First-principles data

## Al2Sb3F15 (space group P31m, No. 157)
DFT (r2SCAN) results
atomic volume: 19 Å^3/atom

## SrLaMn3Pd9Sb3P4 (space group P-6, No. 174)
DFT (r2SCAN) results
atomic volume: 18 Å^3/atom